Computed values

low-density non-crystalline InGaZnO₄ (mass density 5.53 g/cm³), In atom (bonded to 5 O at 2.06 to 2.41 Å), pristine, quenched model 7 | LAK on r2SCAN geometries (remark: such values missed their lab check, which had only other elements; a learned potential made the glass) | quadrupole coupling C_Q of ¹¹⁵In 133 MHz